tetragonal SeO₂(100) on top of trigonal Tm₂O₂S(0001) / r2SCAN+rVV10 / work of separation: 0.500 J/m² / shortest distance across: 1.81 Å / interface dipole: 1.27 eV
cubic Fe(110) on top of monoclinic La₂SiO₅(100) / r2SCAN+rVV10 (remark: this method failed a lab check: work of separation) / work of separation: 1.28 J/m²
P42/nmc Zn3P2(001) on R-3m NaErS2(10-14) / r2SCAN+rVV10 / work of separation: 0.811 J/m² / shortest distance across: 2.34 Å / interface dipole: 1.34 eV
rhombohedral Y₂C(101̄4) on top of orthorhombic NiGe(001) / r2SCAN+rVV10 / work of separation: 2.95 J/m² / shortest distance across: 1.91 Å / contact potential: -1.68 eV